{"formula": "Sc2Ni3PtGa2", "sg": "P3m1", "xc": "r2SCAN", "unscreened plasma energy of free electrons [eV]": 4.52, "least unscreened plasma energy over polarisations [eV]": 3.49, "lowest plasmon [eV]": 14.08, "plasmonic quality −ε1/ε2 at 633 nm": 0.29, "sunlight absorbed by an opaque piece [%]": 41, "daylight through a 10 nm film [%]": 34}
{"formula": "Bi1 La3 S2", "sg": "P3̄m1, trigonal", "xc": "r2SCAN+rVV10", "unscreened plasma energy of free electrons [eV]": 2.88, "least unscreened plasma energy over polarisations [eV]": 2.18, "lowest plasmon [eV]": 11.83, "sunlight absorbed by an opaque piece [%]": 57, "daylight through a 10 nm film [%]": 57, "width of hyperbolic range [eV]": 0.00}
{"formula": "Al2 Ba1 Mg1 Zn4", "sg": "R3̄m, rhombohedral", "xc": "r2SCAN", "unscreened plasma energy of free electrons [eV]": 5.17, "least unscreened plasma energy over polarisations [eV]": 3.28, "lowest plasmon [eV]": 11.11, "plasmonic quality −ε1/ε2 at 633 nm": 0.25, "sunlight absorbed by an opaque piece [%]": 34, "daylight through a 10 nm film [%]": 17}
{"formula": "Ga1 Ir1 Ta1", "sg": "P6̄m2, hexagonal", "xc": "r2SCAN", "unscreened plasma energy of free electrons [eV]": 5.96, "least unscreened plasma energy over polarisations [eV]": 4.95, "lowest plasmon [eV]": 13.84, "sunlight absorbed by an opaque piece [%]": 47, "daylight through a 10 nm film [%]": 21, "width of hyperbolic range [eV]": 0.00}
{"formula": "Hf6 Mn1 Ru5", "sg": "Immm, orthorhombic", "xc": "r2SCAN", "unscreened plasma energy of free electrons [eV]": 4.44, "least unscreened plasma energy over polarisations [eV]": 4.34, "lowest plasmon [eV]": 12.99, "sunlight absorbed by an opaque piece [%]": 48, "daylight through a 10 nm film [%]": 18, "width of hyperbolic range [eV]": 0.00}
{"formula": "Al1 In1 Mg4 Pd2", "sg": "P6̄m2, hexagonal", "xc": "r2SCAN", "unscreened plasma energy of free electrons [eV]": 6.14, "least unscreened plasma energy over polarisations [eV]": 4.44, "lowest plasmon [eV]": 13.33, "plasmonic quality −ε1/ε2 at 633 nm": 0.35, "sunlight absorbed by an opaque piece [%]": 35, "daylight through a 10 nm film [%]": 28}
{"formula": "Ir1 Ni3 Si2", "sg": "Pmc2₁, orthorhombic", "xc": "r2SCAN", "unscreened plasma energy of free electrons [eV]": 2.91, "least unscreened plasma energy over polarisations [eV]": 2.08, "lowest plasmon [eV]": 22.14, "sunlight absorbed by an opaque piece [%]": 47, "daylight through a 10 nm film [%]": 25, "width of hyperbolic range [eV]": 0.00}
{"formula": "Au4 Sc3 Zn2", "sg": "C2/m, monoclinic", "xc": "r2SCAN", "unscreened plasma energy of free electrons [eV]": 3.41, "least unscreened plasma energy over polarisations [eV]": 3.18, "lowest plasmon [eV]": 11.95, "plasmonic quality −ε1/ε2 at 633 nm": 0.06, "sunlight absorbed by an opaque piece [%]": 43, "daylight through a 10 nm film [%]": 29}
{"formula": "Al2 Ge2 Ra3", "sg": "Immm, orthorhombic", "xc": "r2SCAN", "unscreened plasma energy of free electrons [eV]": 2.06, "least unscreened plasma energy over polarisations [eV]": 0.58, "lowest plasmon [eV]": 0.61, "width of clear window above plasmon [eV]": 0.00, "sunlight absorbed by an opaque piece [%]": 57, "daylight through a 10 nm film [%]": 29}
{"formula": "N4 Ta2 Y1", "sg": "Cmcm, orthorhombic", "xc": "r2SCAN", "unscreened plasma energy of free electrons [eV]": 2.81, "least unscreened plasma energy over polarisations [eV]": 1.40, "lowest plasmon [eV]": 15.37, "sunlight absorbed by an opaque piece [%]": 65, "daylight through a 10 nm film [%]": 53, "width of hyperbolic range [eV]": 0.59}
{"formula": "Ag1 Eu1", "sg": "Pnma, orthorhombic", "xc": "r2SCAN", "unscreened plasma energy of free electrons [eV]": 3.07, "least unscreened plasma energy over polarisations [eV]": 2.81, "lowest plasmon [eV]": 9.64, "plasmonic quality −ε1/ε2 at 633 nm": 0.62, "sunlight absorbed by an opaque piece [%]": 39, "daylight through a 10 nm film [%]": 40}
{"formula": "Mo2 S2 Sb1", "sg": "P2₁/m, monoclinic", "xc": "r2SCAN", "unscreened plasma energy of free electrons [eV]": 2.69, "least unscreened plasma energy over polarisations [eV]": 1.30, "lowest plasmon [eV]": 21.70, "sunlight absorbed by an opaque piece [%]": 59, "daylight through a 10 nm film [%]": 32, "width of hyperbolic range [eV]": 0.25}
{"formula": "P1 S2 Sc4", "sg": "Cmcm, orthorhombic", "xc": "r2SCAN", "unscreened plasma energy of free electrons [eV]": 2.26, "least unscreened plasma energy over polarisations [eV]": 2.11, "lowest plasmon [eV]": 18.78, "plasmonic quality −ε1/ε2 at 633 nm": 0.10, "sunlight absorbed by an opaque piece [%]": 49, "daylight through a 10 nm film [%]": 41}
{"formula": "Ag8 Ga1 Mg2", "sg": "C2/m, monoclinic", "xc": "r2SCAN", "unscreened plasma energy of free electrons [eV]": 7.05, "least unscreened plasma energy over polarisations [eV]": 6.73, "lowest plasmon [eV]": 7.78, "plasmonic quality −ε1/ε2 at 633 nm": 2.4, "sunlight absorbed by an opaque piece [%]": 17, "daylight through a 10 nm film [%]": 38}
{"formula": "Nb1 Pd2 Rh1", "sg": "I4/mmm, tetragonal", "xc": "r2SCAN", "unscreened plasma energy of free electrons [eV]": 3.54, "least unscreened plasma energy over polarisations [eV]": 3.47, "lowest plasmon [eV]": 9.38, "sunlight absorbed by an opaque piece [%]": 38, "daylight through a 10 nm film [%]": 9, "width of hyperbolic range [eV]": 0.00}
{"formula": "Al1 Ce3", "sg": "Pm3̄m, cubic", "xc": "r2SCAN", "unscreened plasma energy of free electrons [eV]": 2.96, "lowest plasmon [eV]": 11.20, "plasmonic quality −ε1/ε2 at 633 nm": 0.36, "sunlight absorbed by an opaque piece [%]": 34, "daylight through a 10 nm film [%]": 17, "mean interband ε2 from 800 to 2500 nm": 59}
{"formula": "Mg1 Pt2 Ta1", "sg": "Pmm2, orthorhombic", "xc": "r2SCAN", "unscreened plasma energy of free electrons [eV]": 5.45, "least unscreened plasma energy over polarisations [eV]": 4.89, "lowest plasmon [eV]": 14.56, "plasmonic quality −ε1/ε2 at 633 nm": 0.23, "sunlight absorbed by an opaque piece [%]": 40, "daylight through a 10 nm film [%]": 28}
{"formula": "I2 Ir1 La4 Pt1", "sg": "P2/m, monoclinic", "xc": "r2SCAN+rVV10", "unscreened plasma energy of free electrons [eV]": 2.49, "least unscreened plasma energy over polarisations [eV]": 1.20, "lowest plasmon [eV]": 9.87, "sunlight absorbed by an opaque piece [%]": 59, "daylight through a 10 nm film [%]": 55, "width of hyperbolic range [eV]": 0.00}
{"formula": "Au1 In2 La1", "sg": "Cmcm, orthorhombic", "xc": "r2SCAN", "unscreened plasma energy of free electrons [eV]": 3.24, "least unscreened plasma energy over polarisations [eV]": 3.05, "lowest plasmon [eV]": 12.01, "plasmonic quality −ε1/ε2 at 633 nm": 0.05, "sunlight absorbed by an opaque piece [%]": 41, "daylight through a 10 nm film [%]": 18}
{"formula": "Ga1 Ti1 V4", "sg": "Cmmm, orthorhombic", "xc": "r2SCAN", "unscreened plasma energy of free electrons [eV]": 2.05, "least unscreened plasma energy over polarisations [eV]": 1.88, "lowest plasmon [eV]": 18.95, "sunlight absorbed by an opaque piece [%]": 42, "daylight through a 10 nm film [%]": 20, "width of hyperbolic range [eV]": 0.00}
{"formula": "Fe4Pt5Au", "sg": "P4/mmm", "xc": "r2SCAN", "unscreened plasma energy of free electrons [eV]": 6.52, "least unscreened plasma energy over polarisations [eV]": 5.42, "plasmonic quality −ε1/ε2 at 633 nm": 0.07, "sunlight absorbed by an opaque piece [%]": 35, "daylight through a 10 nm film [%]": 17, "width of hyperbolic range [eV]": 0.00}
{"formula": "Au3 Cu1 La4", "sg": "Pmm2, orthorhombic", "xc": "r2SCAN", "unscreened plasma energy of free electrons [eV]": 3.70, "least unscreened plasma energy over polarisations [eV]": 3.38, "lowest plasmon [eV]": 10.28, "plasmonic quality −ε1/ε2 at 633 nm": 0.77, "sunlight absorbed by an opaque piece [%]": 38, "daylight through a 10 nm film [%]": 42}
{"formula": "SrCaZn3", "sg": "Cmcm", "xc": "r2SCAN", "unscreened plasma energy of free electrons [eV]": 4.56, "least unscreened plasma energy over polarisations [eV]": 3.79, "lowest plasmon [eV]": 10.27, "plasmonic quality −ε1/ε2 at 633 nm": 1.5, "sunlight absorbed by an opaque piece [%]": 26, "daylight through a 10 nm film [%]": 45}
{"formula": "Al1 Pt1 Sc1", "sg": "Pnma, orthorhombic", "xc": "r2SCAN", "unscreened plasma energy of free electrons [eV]": 3.71, "least unscreened plasma energy over polarisations [eV]": 2.82, "lowest plasmon [eV]": 15.38, "plasmonic quality −ε1/ε2 at 633 nm": 0.02, "sunlight absorbed by an opaque piece [%]": 42, "daylight through a 10 nm film [%]": 27}